Calculated properties

CCSD(T)//ωB97X-D3(BJ) gives the gas-phase ion-pair formation e⁻ + MoCpCl2 → MoCl2⁻ + Cp⁺ + e⁻ (remark: not checked against measurements) a 0 K thermochemical threshold energy of 9.90 eV.
PBE0-D3(BJ)//ωB97X-D3(BJ) gives the gas-phase ion-pair formation e⁻ + MgCp2(NH3) → MgCp(NH3)⁺ + Cp⁻ + e⁻ (remark: not checked against measurements) a 0 K thermochemical threshold energy of 6.28 eV.
B2GP-PLYP-D3(BJ)//ωB97X-D3(BJ) gives the gas-phase dissociative ionization e⁻ + CoFCl(tmeda) → CoF(tmeda) + Cl⁺ + 2 e⁻ (tmeda: tetramethylethylenediamine) (remark: not checked against measurements; spin-contaminated) a 0 K thermochemical threshold energy of 17.65 eV.
CCSD(T)//ωB97X-D3(BJ) gives the gas-phase ion-pair formation e⁻ + GeCl3(NMe2) → GeCl2(NMe2)⁺ + Cl⁻ + e⁻ (remark: not checked against measurements) a 0 K thermochemical threshold energy of 7.59 eV.
ωB97M-V//ωB97X-D3(BJ) gives the gas-phase ion-pair formation e⁻ + Sc(NH2)(OEt)2 → Sc(NH2)(OEt)⁺ + OEt⁻ + e⁻ (remark: not checked against measurements) a 0 K thermochemical threshold energy of 9.04 eV.
r2SCAN-D4//ωB97X-D3(BJ) gives the gas-phase dissociative ionization e⁻ + MnCp(CO)(PH3) → MnCp(PH3)⁺ + CO + 2 e⁻ (remark: not checked against measurements; a ground state's spin is unsure) a 0 K thermochemical threshold energy of 7.04 eV.
r2SCAN-D4//ωB97X-D3(BJ) gives the gas-phase dissociative electron attachment e⁻ + Sc(NH2)(OEt)2 → Sc(NH2)(OEt)⁻ + OEt (remark: not checked against measurements; a structure keeps a stray imaginary mode) a 0 K thermochemical threshold energy of 4.32 eV.
CCSD(T)//ωB97X-D3(BJ) predicts that the gas-phase dissociative ionization e⁻ + IrH(chd) → IrH⁺ + chd + 2 e⁻ (chd: 1,3-cyclohexadiene) (remark: not checked against measurements; a large triples correction) has a 0 K thermochemical threshold energy of 11.89 eV.
PBE0-D3(BJ)//ωB97X-D3(BJ) gives the gas-phase dissociative electron attachment e⁻ + La(NH2)(OEt)2 → La(NH2)(OEt)⁻ + OEt (remark: not checked against measurements; a structure keeps a stray imaginary mode) a 0 K thermochemical threshold energy of 3.89 eV.
B2GP-PLYP-D3(BJ)//ωB97X-D3(BJ) predicts that the gas-phase ion-pair formation e⁻ + SeMe(OSiMe3) → Se(OSiMe3)⁻ + CH3⁺ + e⁻ (remark: not checked against measurements) has a 0 K thermochemical threshold energy of 10.28 eV.
ωB97M-V//ωB97X-D3(BJ) gives the gas-phase dissociative ionization e⁻ + SiH2(SMe) → SiH2 + SMe⁺ (rearranged) + 2 e⁻ (remark: not checked against measurements) a 0 K thermochemical threshold energy of 10.46 eV.
ωB97M-V//ωB97X-D3(BJ) gives the gas-phase dissociative ionization e⁻ + Fe(C2Me2)(CO)4 → Fe(C2Me2)(CO)3⁺ + CO + 2 e⁻ (C2Me2: 2-butyne) (remark: not checked against measurements; far from the other functionals; the double hybrid and the other functionals disagree; a ground state's spin is unsure) a 0 K thermochemical threshold energy of 7.27 eV.